Simulation summary

Task: estimate the isotropic Eliashberg theory in r2SCAN result for TiHf2N2 [R-3m, #166].
Answer: superconducting T_c within the isotropic approximation to Eliashberg theory 0.0 K

Q: What does DFT-HSE06 give for MgB2O4 [C2/c, #15]?
A: The calculated bandgap is 8.75 eV.

Q: What does r2SCAN+rVV10 give for Tl2PbZrSe4 [C2/c]?
A: The calculated density is 7.53 g/cm^3, the E_hull (compound itself excluded from the hull) is -10 meV atom⁻¹ and the cohesive energy (E_coh) is 4.02 eV atom⁻¹.

Q: What does DFT-r2SCAN give for Li2SiS3 [Cmc2_1, #36]?
A: The heat of formation is -1.21 eV atom⁻¹.

Q: What does DFT-r2SCAN give for Al4ZnNi [I4_1/amd, #141]?
A: The shear modulus is 55 GPa and the E is 139 GPa.

Q: What does r2SCAN+rVV10 give for RhSr2O3 [Immm, #71]?
A: The calculated density is 6.09 g/cm^3, the E_hull (compound itself excluded from the hull) is 19 meV atom⁻¹ and the cohesive energy (E_coh) is 5.37 eV atom⁻¹.

Task: estimate the linear response in LDA result for rock-salt ScS.
Answer: largest Stoner product 0.35

Q: What does r2SCAN+rVV10 give for ZnScY [Pnma, #62]?
A: The heat of formation is -0.28 eV atom⁻¹.